r²SCAN+rVV10 predicts that the Rh_3 cluster on α-cristobalite SiO2(101) with 4.9 Si-CH3 groups per nm² (remark: this method missed its lab check; reactions weren't searched for, so a lower one may exist) has an energy of the configuration with broken surface bonds relative to the lowest-energy intact one of -0.99 eV. HSE06 gives the lithium-vacancy pair (Li_Zn–v_In) in IGZO (InGaZnO4) (space group P2/m) (cation-ordered model, 6-fold O-coordinated In site, mean neighbour distance 2.19 Å, spin moment 3 μB at charge +1 and 2 μB at charge 0) (remark: the same atoms are lower as another defect; such values missed their lab check) an effective mode energy in charge state +1, one-dimensional +1/0 configuration coordinate of 26 meV, an E(q = 0, R_eq of q = +1) − E(q = 0, R_eq of q = 0) of 1.27 eV, a Huang–Rhys factor on the q = 0 potential energy surface, starting from the q = +1 structure of 36, an effective mode energy in charge state 0, one-dimensional +1/0 configuration coordinate of 32 meV and a luminescence band width at 0 K for capture of an electron by the defect with charge +1 of 0.53 eV.